Co3NiB4 in Cm, #8 by r2SCAN meta-GGA → mean bond length at the Co site for 7-fold coordination 2.105 angstrom, mean bond length at the Ni site for 7-fold coordination 2.126 angstrom